{"compound": "GaB4AsP3Sb", "space_group": "P1", "method": "DFT-PBEsol", "B_0 [GPa]": 129}
{"compound": "In2GaAlSb3As", "space_group": "P1", "method": "DFT-PBEsol", "arithmetic mean of the Voigt and Reuss shear moduli [GPa]": 26.36, "Hill-averaged Young's modulus [GPa]": 67.34, "ω_max(Γ) of the simulation cell [cm-1]": 324.7, "mixing enthalpy with respect to I-4 In2GaAlAs4 and I-4 In2GaAlSb4 [meV atom⁻¹]": 10.93, "ν_H": 0.277, "Vickers hardness H_V from an empirical formula [GPa]": 3.981}
{"compound": "SrSc2S4", "space_group": "I422", "system": "on the lattice of SrAl2S4", "method": "RS-DDH", "calculated direct band gap [eV]": 2.825}
{"compound": "HgTe", "space_group": "F-43m", "system": "-1% uniaxial strain along [110]", "method": "TM", "strain energy per atom [meV atom⁻¹]": 0.273, "uniaxial tensile stress (negative in compression) [GPa]": -0.277}
{"compound": "YInCu2O4", "space_group": "R-3m", "system": "1/1 superlattice", "method": "DFT-r2SCAN", "E_form [eV/atom]": -1.98}
{"compound": "Hf2TiN2", "space_group": "R-3m", "system": "[0001]–[1-100] shear strain: +2.25%", "method": "DFT-r2SCAN", "remark": "without LO-TO splitting", "highest-frequency Γ mode without LO–TO splitting [cm-1]": 518}
{"compound": "Be2PbS3", "space_group": "P-3m1", "method": "r²SCAN+D3(BJ)", "D(E) averaged from about 0.2 eV below to about 0.2 eV above E_F [states/eV per atom]": 0.076}
{"compound": "AuBiO2", "space_group": "C2/m", "method": "r²SCAN+D4", "conduction-band effective mass [m_e]": 0.32}
{"compound": "Tl2NaInF6", "space_group": "I4/m", "method": "revPBE0", "atomic volume [A^3/atom]": 17.7}
{"compound": "TiCu3In2", "space_group": "P4/mmm", "method": "MACE-MPA-0 (machine-learned potential)", "atomic volume [A^3/atom]": 16.3}
{"compound": "WRu3", "space_group": "Pm-3m", "method": "SCAN", "D(E) averaged from about 0.2 eV below to about 0.2 eV above E_F [states/eV per atom]": 0.813, "mean magnitude of the group velocity on the Fermi surface [10⁵ m/s]": 5.231}
{"compound": "LaIrSiP", "space_group": "P4/nmm", "method": "DFT-r2SCAN", "E_form [eV/atom]": -1.31}
{"compound": "TaNi2Si2", "space_group": "I4/mmm", "system": "using the HfNi2Si2 cell parameters", "method": "DFT-HSE06", "D(E) averaged from about 0.2 eV below to about 0.2 eV above E_F [states/eV per atom]": 0.267}
{"compound": "Ti3Pt2CoAl3", "space_group": "P-62m", "method": "DFT (LDA)", "calculated E_gap [eV]": 0.00}
{"compound": "B3AlAsSb3", "space_group": "R3m", "system": "using the B3AlPSb3 cell parameters", "method": "DFT-r2SCAN", "remark": "without LO-TO splitting", "highest-frequency Γ mode without LO–TO splitting [cm-1]": 615}
{"compound": "AgInTe2O8", "space_group": "C2/m", "method": "DFT-HSE06", "atomic volume [A^3/atom]": 17.4}